{"formula": "La₂ScHfPt₂", "sg": "Ibam", "xc": "r²SCAN", "field gradient Vzz (Hf) [×10²¹ V/m²]": 12.5, "field gradient's asymmetry (Hf)": 0.32, "quadrupole coupling size (Hf) [MHz]": 1022, "highest NQR line (Hf) [MHz]": 217}
{"formula": "Mg₅Au₄Al₄", "sg": "I4/m", "xc": "r²SCAN", "field gradient Vzz (Au) [×10²¹ V/m²]": 3.63, "field gradient's asymmetry (Au)": 0.46, "quadrupole coupling size (Au) [MHz]": 48.0, "highest NQR line (Au) [MHz]": 24.8}
{"formula": "Rb₂OsO₂F₄", "sg": "C2/m", "xc": "r²SCAN", "field gradient Vzz (Os) [×10²¹ V/m²]": -49.5, "field gradient's asymmetry (Os)": 0.04}
{"formula": "CaAu₂Zn₉", "sg": "I4₁/amd", "xc": "r²SCAN", "field gradient Vzz (Au) [×10²¹ V/m²]": 13.4, "field gradient's asymmetry (Au)": 0.17, "quadrupole coupling size (Au) [MHz]": 178, "highest NQR line (Au) [MHz]": 89.2}
{"formula": "HgCl2", "sg": "Pnma", "xc": "r2SCAN+rVV10", "field gradient Vzz (Hg) [×10²¹ V/m²]": -58.2, "field gradient's asymmetry (Hg)": 0.01, "quadrupole coupling size (Hg) [MHz]": 545, "highest NQR line (Hg) [MHz]": 272}
{"formula": "NbIr2Pt", "sg": "P4/mmm", "xc": "r²SCAN", "field gradient Vzz (Ir) [×10²¹ V/m²]": 5.19, "field gradient's asymmetry (Ir)": 0.64}
{"formula": "Hf₂Ir₃Al", "sg": "P6₃/mmc", "xc": "r²SCAN", "field gradient Vzz (Hf) [×10²¹ V/m²]": 2.40, "quadrupole coupling size (Hf) [MHz]": 195, "highest NQR line (Hf) [MHz]": 41.9, "field gradient Vzz (Ir) [×10²¹ V/m²]": -24.6, "field gradient's asymmetry (Ir)": 0.53}
{"formula": "Ag3AuSe3", "sg": "P-1", "xc": "r²SCAN", "field gradient Vzz (Au) [×10²¹ V/m²]": -34.0, "field gradient's asymmetry (Au)": 0.45, "quadrupole coupling size (Au) [MHz]": 450, "highest NQR line (Au) [MHz]": 232}